DFT results

Crystal & Symmetry & Case & Theory & Result & experiment \\
\hline
Y3FeZn2 & P4/mmm & - & DFT-PBEsol & density 6.071 g/cm^3; mean nearest-neighbor separation 2.966 angstrom; unit-cell edge length a 3.429 angstrom; c lattice constant 10.54 angstrom; average of the 8 shortest interatomic distances from the Fe site 2.906 angstrom & - \\
Cd3Pt4Ga intermetallic & I4/mmm & - & DFT-r2SCAN & density 14.99 g/cm^3; mean nearest-neighbor separation 2.779 angstrom; unit-cell edge length a 4.169 angstrom; c lattice constant 15.14 angstrom; average of the 12 shortest interatomic distances from the Ga site 2.814 angstrom & - \\
Zn2CuAl intermetallic & Cmmm & - & DFT-r2SCAN & density 6.665 g/cm^3; mean nearest-neighbor separation 2.574 angstrom; unit-cell edge length a 5.147 angstrom; b lattice parameter 7.555 angstrom; c lattice constant 2.836 angstrom; average of the 12 shortest interatomic distances from the Zn site 2.695 angstrom & - \\
rock-salt barium monotelluride & Fm-3m & ε_biax = -0.75% in the (001) plane & DFT-r2SCAN & density 5.062 g/cm^3; mean nearest-neighbor separation 3.504 angstrom; shortest Ba–neighbor distance in the first coordination shell 3.504 angstrom; maximum distance from Ba to its first-shell neighbors 3.538 angstrom; out-of-plane strain ε_⊥ for the (001) orientation 0.201 % & unstrained BaTe (Fm-3m): density = 5.13 g/cm³ (298 K) \\
MgRh2In intermetallic & Fm-3m & - & DFT-r2SCAN & density 9.175 g/cm^3; mean nearest-neighbor separation 2.727 angstrom; unit-cell edge length a 6.297 angstrom; average of the 8 shortest interatomic distances from the In site 2.727 angstrom & - \\
Ti2PtAu intermetallic & Cmmm & - & DFT-r2SCAN & density 12.79 g/cm^3; mean nearest-neighbor separation 2.777 angstrom; unit-cell edge length a 5.554 angstrom; b lattice parameter 7.982 angstrom; c lattice constant 2.858 angstrom; average of the 12 shortest interatomic distances from the Ti site 2.819 angstrom & - \\
SrBaNaO6I & F-43m & - & DFT-HSE06 & density 5.595 g/cm^3; mean nearest-neighbor separation 2.115 angstrom; unit-cell edge length a 8.238 angstrom; Ba–neighbour distance averaged over the 12 closest atoms 2.919 angstrom; Sr–neighbour distance averaged over the 12 closest atoms 2.919 angstrom & - \\
Cd4SSe2Te & R3m & - & DFT-r2SCAN & density 5.409 g/cm^3; mean nearest-neighbor separation 2.637 angstrom; unit-cell edge length a 4.365 angstrom; c lattice constant 42.82 angstrom; average of the 4 shortest interatomic distances from the Cd site 2.677 angstrom & - \\
Mg2LuAs2 (magnesium lutetium arsenide) & P-3m1 & - & DFT-PBEsol & density 5.845 g/cm^3; mean nearest-neighbor separation 2.669 angstrom; unit-cell edge length a 4.290 angstrom; c lattice constant 6.656 angstrom; average of the 6 shortest interatomic distances from the Lu site 2.930 angstrom & - \\
Mg4La2Zn3Hg & Amm2 & - & DFT-PBEsol & density 5.590 g/cm^3; mean nearest-neighbor separation 2.781 angstrom; unit-cell edge length a 6.146 angstrom; b lattice parameter 6.154 angstrom; c lattice constant 12.12 angstrom; Zn–neighbour distance averaged over the 5 closest atoms 2.734 angstrom & - \\
Ba2Ru intermetallic & P6_3mc & - & DFT-r2SCAN & density 5.650 g/cm^3; mean nearest-neighbor separation 3.011 angstrom; unit-cell edge length a 4.753 angstrom; average of the 6 shortest interatomic distances from the Ru site 3.072 angstrom & - \\
TiCo3Zn2 intermetallic & P4/mmm & - & DFT-PBEsol & density 8.434 g/cm^3; mean nearest-neighbor separation 2.466 angstrom; unit-cell edge length a 2.899 angstrom; c lattice constant 8.324 angstrom; average of the 8 shortest interatomic distances from the Ti site 2.477 angstrom & - \\
ordered MgSnS0.5Se1.5 & Pmm2 & - & DFT-r2SCAN & density 4.856 g/cm^3; mean nearest-neighbor separation 2.739 angstrom; unit-cell edge length a 3.985 angstrom; b lattice parameter 5.794 angstrom; c lattice constant 8.221 angstrom; average of the 6 shortest interatomic distances from the Mg site 2.778 angstrom & - \\
calcium metaphosphate & C2/m & - & DFT-PBEsol & density 2.744 g/cm^3; mean nearest-neighbor separation 1.608 angstrom; unit-cell edge length a 10.76 angstrom; b lattice parameter 3.731 angstrom; c lattice constant 6.098 angstrom; lattice parameter β (conventional cell) 101.7 degrees & CaP2O6 (tetragonal): density = 2.82 g/cm³ \\
RhIrP2S2 & P2_1 & - & DFT-HSE06 & density 7.824 g/cm^3; mean nearest-neighbor separation 2.214 angstrom; unit-cell edge length a 5.633 angstrom; b lattice parameter 5.633 angstrom; c lattice constant 5.633 angstrom; lattice parameter β (conventional cell) 90.01 degrees & - \\
NiPdIn4 intermetallic & P4/mmm & - & DFT-r2SCAN & density 8.366 g/cm^3; mean nearest-neighbor separation 2.695 angstrom; Pd–neighbour distance averaged over the 8 closest atoms 2.759 angstrom; Ni–neighbour distance averaged over the 8 closest atoms 2.682 angstrom & - \\
Sc2Rh6B (scandium rhodium boride) & Fm-3m & - & DFT-r2SCAN & density 9.441 g/cm^3; mean nearest-neighbor separation 2.227 angstrom; unit-cell edge length a 7.965 angstrom; average of the 12 shortest interatomic distances from the Sc site 2.817 angstrom & - \\
Ti3Se3S2Te & P1 & - & r2SCAN+rVV10 & density 4.735 g/cm^3; mean nearest-neighbor separation 2.491 angstrom; unit-cell edge length a 6.112 angstrom; b lattice parameter 6.114 angstrom; c lattice constant 7.094 angstrom; average of the 6 shortest interatomic distances from the Ti site 2.543 angstrom & - \\
NbTl2FrSeS3 & Cm & - & DFT-r2SCAN & density 5.497 g/cm^3; mean nearest-neighbor separation 2.631 angstrom; unit-cell edge length a 8.786 angstrom; b lattice parameter 10.50 angstrom; c lattice constant 7.050 angstrom; lattice parameter β (conventional cell) 123.3 degrees & - \\
barium carbonate & R32 & - & DFT-HSE06 & density 3.846 g/cm^3; mean nearest-neighbor separation 1.569 angstrom; unit-cell edge length a 5.379 angstrom; c lattice constant 10.20 angstrom; average of the 6 shortest interatomic distances from the Ba site 2.696 angstrom & BaCO3 (Pnma): density = 4.308 g/cm³ \\
ScSBr & C2/m & - & HSE06+D3 & density 2.980 g/cm^3; mean nearest-neighbor separation 2.508 angstrom; unit-cell edge length a 13.69 angstrom; b lattice parameter 4.210 angstrom; c lattice constant 7.292 angstrom; lattice parameter β (conventional cell) 123.7 degrees & - \\
Sr4SnS5 (strontium tin sulfide) & R-3m & - & DFT-HSE06 & density 3.864 g/cm^3; mean nearest-neighbor separation 2.998 angstrom; unit-cell edge length a 4.246 angstrom; c lattice constant 51.98 angstrom; average of the 6 shortest interatomic distances from the S site 3.002 angstrom & - \\
In4AlGaN6 (indium aluminum gallium nitride) & Pm & - & DFT-HSE06 & density 6.416 g/cm^3; mean nearest-neighbor separation 2.014 angstrom; unit-cell edge length a 5.891 angstrom; b lattice parameter 3.382 angstrom; c lattice constant 8.315 angstrom; lattice parameter β (conventional cell) 90.26 degrees & - \\
Sc4Y3N7 & Immm & - & DFT-r2SCAN & density 5.042 g/cm^3; mean nearest-neighbor separation 2.286 angstrom; unit-cell edge length a 3.294 angstrom; b lattice parameter 4.703 angstrom; c lattice constant 23.15 angstrom; average of the 6 shortest interatomic distances from the Y site 2.384 angstrom & - \\
Fe2Co2NiPt3 intermetallic & Fmmm & - & DFT-PBEsol & density 14.36 g/cm^3; mean nearest-neighbor separation 2.609 angstrom; unit-cell edge length a 7.362 angstrom; b lattice parameter 7.399 angstrom; c lattice constant 7.419 angstrom; Ni–neighbour distance averaged over the 12 closest atoms 2.614 angstrom & - \\
Y2ZnC (yttrium zinc carbide) & P6_3/mmc & - & DFT-r2SCAN & density 5.046 g/cm^3; mean nearest-neighbor separation 2.652 angstrom; unit-cell edge length a 3.664 angstrom; c lattice constant 14.45 angstrom; average of the 3 shortest interatomic distances from the Y site 2.500 angstrom & - \\
Sc2TiO & Cmmm & - & DFT-r2SCAN & density 3.961 g/cm^3; mean nearest-neighbor separation 2.140 angstrom; unit-cell edge length a 4.223 angstrom; b lattice parameter 9.616 angstrom; c lattice constant 3.175 angstrom; average of the 2 shortest interatomic distances from the Ti site 2.112 angstrom & - \\
RuRh intermetallic & P4/nmm & - & DFT-r2SCAN & density 12.44 g/cm^3; mean nearest-neighbor separation 2.665 angstrom; unit-cell edge length a 2.678 angstrom; c lattice constant 7.596 angstrom; average of the 12 shortest interatomic distances from the Rh site 2.692 angstrom & - \\
Cs2OsO2Cl4 & C2/m & - & DFT-r2SCAN & density 4.263 g/cm^3; mean nearest-neighbor separation 2.376 angstrom; unit-cell edge length a 11.81 angstrom; b lattice parameter 7.207 angstrom; c lattice constant 5.870 angstrom; lattice parameter β (conventional cell) 100.8 degrees & - \\
RbCsS (rubidium cesium sulfide) & F-43m & - & DFT-PBEsol & density 3.437 g/cm^3; mean nearest-neighbor separation 3.400 angstrom; unit-cell edge length a 7.852 angstrom; average of the 4 shortest interatomic distances from the Cs site 3.400 angstrom & - \\
magnesium metastannate & C2/m & - & DFT-r2SCAN & density 5.379 g/cm^3; mean nearest-neighbor separation 2.002 angstrom; unit-cell edge length a 11.42 angstrom; b lattice parameter 3.177 angstrom; c lattice constant 6.814 angstrom; lattice parameter β (conventional cell) 107.5 degrees & - \\
ordered ZnSe0.75Te0.25 & Pmm2 & - & DFT-r2SCAN & density 5.388 g/cm^3; mean nearest-neighbor separation 2.479 angstrom; unit-cell edge length a 4.092 angstrom; b lattice parameter 8.184 angstrom; c lattice constant 5.761 angstrom; average of the 4 shortest interatomic distances from the Zn site 2.504 angstrom & - \\